At the PBEsol level, Cu2MnSn (Cmcm) (-2.25% biaxial strain in the (100) plane) shows a DOS near EF (about ±0.2 eV) of 0.498 states/eV per atom, a spin polarisation near the Fermi level of -21.30 %, a max. atomic spin moment ms of 3.136 μB, a total energy per atom referenced to zero strain of 9.305 meV per atom and an average in-plane normal stress (+ tensile, − compressive) of -4.264 GPa. As measured, unstrained Cu2MnSn (Heusler, Fm-3m) has an ordered moment of 4.1 μB (for Mn). At the rVV10 level, h-BN (No. 194) (+2% biaxial strain in the (0001) plane) shows a total energy per atom referenced to zero strain of 22.45 meV per atom and an average in-plane normal stress (+ tensile, − compressive) of 18.72 GPa. According to PBEsol, a 2D slab of GeP (+1.2% biaxial strain in its plane) has an ionization potential (IP) of 5.7 eV. According to LDA, LuNi2Si2 (lutetium nickel silicide) (No. 139) (-3% biaxial strain in the (001) plane) has a DOS near EF (about ±0.2 eV) of 0.708 states/eV per atom. At the PBEsol level, Hf2SnSiO8 (Imm2) shows a formation energy of -2.8 eV/atom. At the PBEsol level, Ga5P2As3 (R3m) (+0.75% uniaxial strain along [11-20]) shows a harmonic average of the effective mass of holes over crystal directions of 0.124 mₑ, a total energy per atom referenced to zero strain of 0.408 meV per atom and a σ (uniaxial, tension positive) of 0.900 GPa. According to PBEsol, NbZrTi2O8 (niobium zirconium titanium oxide) (No. 119) has a volume per atom of 12 Å³/atom. At the GW (G0W0 from LDA) level, CaCl2 (Fm-3m) shows a calculated E_gap of 7.6 eV. When CaCl2 (Pnnm) is measured, the band gap is 10.5 eV (single crystal, XPS and quantum yield). At the PBE0@PBE level, HgInGaS4 (mercury indium gallium sulfide) (No. 39) shows a calculated E_gap of 2.5 eV. In the lab, HgInGaS4 (hexagonal) shows a band gap of 2.41 eV. At the PET-OMAD-S (machine-learned potential) level, Al5P3AsSb (No. 160) shows a volume per atom of 22 Å³/atom. According to r2SCAN, RbAlF4 (rubidium aluminum fluoride) (No. 123) has a calculated density of 3.743 g cm⁻³, a mean nearest-neighbor separation of 1.979 Å, a cell parameter a of 3.652 Å, a unit-cell parameter c of 6.269 Å and a minimum pair distance r_min around Al sites of 1.766 Å. Measurements on it find a = 3.63, c = 6.27 Å (H0_8). At the LDA level, InGaAlAs3 (indium gallium aluminum arsenide) (No. 8) (+1% uniaxial strain along [001]) shows a calculated lowest direct bandgap of 0.357 eV.